DFT results

At the PET-OMat-S (machine-learned potential) level, hexagonal C2Hf4InSb (space group P-6m2) shows a bulk elastic modulus of 132 GPa.